Calculated properties

According to WC, ThCr2Si2-type BaRh₂As₂ (uniaxially strained by -1% along [001]) has an electronic density of states near the Fermi level (within about 0.2 eV) of 0.709 states/eV per atom, an E_strained − E_unstrained of 0.389 meV per atom and a uniaxial stress (tension positive) of -0.539 GPa.
According to DFT-PBEsol, the Ti-Re-Ga compound Ti₂ReGa₂ (space group P4/mbm) has an electronic density of states near the Fermi level (within about 0.2 eV) of 0.392 states/eV per atom.
According to AM05, β-Nb₂C (space group P3̄1m) (P = 9 GPa) has an electronic density of states near the Fermi level (within about 0.2 eV) of 0.436 states/eV per atom.
According to DFT-PBEsol, Ba2AuCuAs2 (space group P-6m2) (at 6 GPa) has an electronic density of states near the Fermi level (within about 0.2 eV) of 0.123 states/eV per atom.
At the r²SCAN+SOC level, the Ba-Ni-Ga compound BaNiGa₂ (space group Cmcm) shows an electronic density of states near the Fermi level (within about 0.2 eV) of 0.565 states/eV per atom.
At the DFT-HSE06 level, strontium iridium silicide (SrIr₂Si₂) (space group I4/mmm) (uniaxially strained by +3% along [100]) shows an electronic density of states near the Fermi level (within about 0.2 eV) of 0.202 states/eV per atom.
At the MVS level, the Pd-Al compound Pd₃Al (space group Fm3̄m) shows an electronic density of states near the Fermi level (within about 0.2 eV) of 0.341 states/eV per atom and a Fermi velocity averaged over the Fermi surface of 6.889 10⁵ m/s.
At the DFT-r2SCAN level, L12 FePd₃ (space group Pm3̄m) (uniaxially strained by -0.8% along [110]) shows an electronic density of states near the Fermi level (within about 0.2 eV) of 0.545 states/eV per atom, a Fermi velocity averaged over the Fermi surface of 3.737 10⁵ m/s, a spin polarisation in the vicinity of the Fermi level of -49.18 %, a largest local spin magnetic moment μ_spin of 3.577 μB, an E_strained − E_unstrained of 0.612 meV per atom and a uniaxial stress (tension positive) of -1.737 GPa. In experiments on unstrained FePd3 (Cu3Au type, Pm-3m), the ordered moment is 2.86 μB (for Fe).
According to AM05, Hf₂Zr₆ON (space group Fm3̄m) (uniaxially strained by -1% along [110]) has an electronic density of states near the Fermi level (within about 0.2 eV) of 0.786 states/eV per atom.
At the DFT-HSE06 level, the Ti-Pt-Cu-Al compound Ti₂PtCuAl₂ (space group P6̄m2) (uniaxially strained by -2.4% along [11̄00]) shows an electronic density of states near the Fermi level (within about 0.2 eV) of 0.576 states/eV per atom, an E_strained − E_unstrained of 6.180 meV per atom and a uniaxial stress (tension positive) of -5.463 GPa.
According to AM05, Hf2FeIn (space group P4/mmm) has an electronic density of states near the Fermi level (within about 0.2 eV) of 0.750 states/eV per atom, a Fermi velocity averaged over the Fermi surface of 3.147 10⁵ m/s, a spin polarisation in the vicinity of the Fermi level of 25.91 % and a largest local spin magnetic moment μ_spin of 0.877 μB.
According to DFT-r2SCAN, VPt4Si5 (space group P3m1) (+2.4% biaxial strain in the (0001) plane, other dimensions held) has an electronic density of states near the Fermi level (within about 0.2 eV) of 0.342 states/eV per atom, an E_strained − E_unstrained of 20.92 meV per atom and a mean in-plane stress σ∥ (positive = tensile) of 8.216 GPa.